| Compound | Symmetry | Theory | Result |
|---|---|---|---|
| ordered RbCaAs0.5Sb0.5 | #99 | PBEsol | lowest optical phonon at the zone centre (negative if imaginary) 41.61 cm⁻¹; mean electronic relative permittivity 6.154; long-wavelength refractive index (mean over directions) 2.481 |
| ordered Al0.25Ga0.75N | #221 | PBE | shear modulus (Hill average) 152.5 GPa; Young's modulus (Hill average) 371.7 GPa; elastic constant C11 334.6 GPa; elastic constant C12 162.6 GPa; elastic constant C44 223.9 GPa |